First-principles data

ωB97X-D3(BJ) predicts that the reactant complex of the gas-phase protolysis SiCl(OH)3 + H2O → Si(OH)4 + HCl (singlet) has a r(H–Cl) for the bond made in the reaction of 4.13 Å and a MBO(H–Cl) for the bond formed during the reaction of 0.00.